[optB88-vdW//rev-vdW-DF2] an adlayer of NH2 on Si-terminated C49-TiSi2(021) (axes a < c < b), 1.36 nm² cell (remark: not checked against measurements; the surface itself rearranges): average formation energy per adsorbate with respect to NH3 and H2 gases, 11.1 adsorbates/nm² = -0.70 eV, average formation energy per adsorbate with respect to NH3 and H2 gases, 11.8 adsorbates/nm² = -0.63 eV, average formation energy per adsorbate with respect to NH3 and H2 gases, 12.5 adsorbates/nm² = -0.56 eV, average formation energy per adsorbate with respect to NH3 and H2 gases, 14.7 adsorbates/nm² = -0.38 eV
[rev-vdW-DF2] (10-15) face of ruthenium bearing a layer of surface-bound Me-amd, 1.69 nm² cell, Me-amd: N,N'-dimethylacetamidinate (remark: not checked against measurements; a forced packing, past saturation): coverage-dependent average formation energy per adsorbate, θ = 4.7 nm⁻², relative to CH4, NH3 and H2 in the gas phase = 3.71 eV
[optB88-vdW//rev-vdW-DF2] an adlayer of OH on Si/Ti-terminated Ti5Si3(0001), 1.44 nm² cell (remark: not checked against measurements; the surface itself rearranges; its magnetic state may differ from rev-vdW-DF2's; the program warned about an electronic state): average formation energy per adsorbate with respect to H2O and H2 gases, 10.4 adsorbates/nm² = -1.29 eV, average formation energy per adsorbate with respect to H2O and H2 gases, 14.6 adsorbates/nm² = -1.12 eV
[optB88-vdW//rev-vdW-DF2] cyclopentadienyl adsorbates on the N/Ti-terminated TiN(100) surface, surface cell area 1.07 nm² (remark: not checked against measurements; a forced packing, past saturation): average formation energy per adsorbate with respect to CH4 and H2 gases, 4.7 adsorbates/nm² = 5.61 eV, average formation energy per adsorbate with respect to CH4 and H2 gases, 5.6 adsorbates/nm² = 6.06 eV
[r2SCAN+rVV10//rev-vdW-DF2] adlayer of acac on Si-terminated CoSi2(111), 1.12 nm² cell, acac: acetylacetonate (remark: not checked against measurements; the surface itself rearranges; the thin slab's top layer has slid): coverage-dependent average formation energy per adsorbate, θ = 4.5 nm⁻², relative to CH4, H2O and H2 in the gas phase = 5.25 eV, coverage-dependent average formation energy per adsorbate, θ = 5.4 nm⁻², relative to CH4, H2O and H2 in the gas phase = 5.63 eV
[RPBE//rev-vdW-DF2] an adlayer of atomic Al on Al/Co-terminated CoAl(110), 0.91 nm² cell (remark: not checked against measurements): E_f per adsorbate at 1.1 nm⁻² (average, referenced to bulk Al) = -0.34 eV, E_f per adsorbate at 4.4 nm⁻² (average, referenced to bulk Al) = -0.40 eV, E_f per adsorbate at 6.6 nm⁻² (average, referenced to bulk Al) = -0.42 eV, E_f per adsorbate at 8.8 nm⁻² (average, referenced to bulk Al) = -0.43 eV, E_f per adsorbate at 11.0 nm⁻² (average, referenced to bulk Al) = -0.45 eV, E_f per adsorbate at 13.2 nm⁻² (average, referenced to bulk Al) = -0.45 eV
[rev-vdW-DF2] adlayer of MeCp on Hf/N-terminated HfN(100), surface cell area 1.03 nm² (remark: not checked against measurements; a forced packing, past saturation; the program warned about an electronic state): average formation energy per adsorbate with respect to CH4 and H2 gases, 4.9 adsorbates/nm² = 5.77 eV
[r2SCAN+rVV10//rev-vdW-DF2] SiH adsorbed on Ir(111), surface cell area 1.03 nm² (remark: lies above a mixture of thinner and denser layers in rev-vdW-DF2): average formation energy per adsorbate with respect to SiH4 and H2 gases, 11.6 adsorbates/nm² = -1.60 eV, average formation energy per adsorbate with respect to SiH4 and H2 gases, 13.6 adsorbates/nm² = -1.24 eV